First-principles data

* bilayer of H-WSTe (S-W-Te from the bottom) on H-WSTe (Te-W-S from the bottom) in AbA BcB stacking, site letters run upward through the stack, cations lowercase and anions uppercase: r2SCAN+rVV10 (remark: not checked against measurements) E_v(Γ) vs. top-surface vacuum level -3.787 eV, share of the VBM partial charge density in layer 1 from the bottom 47 %, share of the VBM partial charge density in layer 2 from the bottom 53 %, conduction band edge at K with respect to the vacuum level above the slab -3.190 eV, layer 1 contribution to the CBM (layers counted from the bottom) 100 %, layer 2 contribution to the CBM (layers counted from the bottom) 0.00 %